Calculated properties

B3LYP-D4/C-PCM with no outer waters predicts that the [Fe(C6H15NO3)(H2O)5]³⁺ complex in water (octahedral, sextet, ligand bound by 1 alcohol O, protonated at alcohol O ×2 and amine N; ligand, in any protonation state: triethanolamine) has a bond length between Fe and the ligand's alcohol O of 1.815 Å, a shortest Fe–OH2 bond length of 2.040 Å and a longest Fe–water bond distance of 2.163 Å.